## α-cristobalite SiO2(101) with 4.9 single silanols per nm², band of the O-H stretch of OH bonded to Hf (one mode per cell) at the reacting site after the step Hf-O-H* + HfCl4 → Hf-O-HfCl3* + HCl (earlier: HfCl4 binds at O-H and loses Cl as HCl, then H2O replaces the grafted group's Cl with OH, releasing HCl (three times)), 1.6 nm² cell
r²SCAN+rVV10 results
remark: such values missed their lab check in r2SCAN+rVV10; the product may have lower forms
vibrational frequency in the harmonic approximation: 3860 1/cm
anharmonic frequency (Morse estimate): 3675 1/cm
harmonic frequency with H replaced by D: 2813 1/cm